compound  space group  method  magnetization M [μB per atom]
Cu7Au6  R-3m  DFT-r2SCAN  0.0
InMg2AgSe4  Pmn2_1  DFT-r2SCAN  0.0